DFT results

According to r2SCAN+rVV10, KNaPdS₂ (No. 59) has a density of 3.60 g/cm³, an energy above competing phases of 13 meV/atom and a cohesive energy of 3.55 eV/atom.

At the r2SCAN meta-GGA level, MgZr₂ (No. 139) shows a density of 4.92 g/cm³, an energy above competing phases of -3 meV/atom, a cohesive energy of 4.37 eV/atom and a states at Fermi level of 0.77 per eV per atom.

According to DFT-LDA, HfOsSi (No. 189) has a density of 14.54 g/cm³ and a states at Fermi level of 0.41 per eV per atom.

At the r2SCAN+U level, La₂BeNiO₆ (No. 225) shows a density of 7.04 g/cm³ and an energy above competing phases of 134 meV/atom.